First-principles data

According to LDA, the (112̄0) face of beta-molybdenum diboride [R3̄m, rhombohedral] (d_slab = 9.0 Å) has an E_vac − E_F of 5.30 eV.
At the PBE level, a slab model of the (110) surface of CuAl (~10 Å thick) shows an E_vac − E_F of 4.45 eV.
At the PBEsol level, the (100) face of VNbO₄ [I4̄m2, tetragonal] (d_slab = 3.9 Å) shows an E_vac − E_F of 4.62 eV.
Experimentally, CoSi (P213) has a work function of 4.87 eV (polycrystal). At the RPBE level, the (001) face of B20 cobalt monosilicide (d_slab = 6.7 Å) shows an E_vac − E_F of 4.43 eV.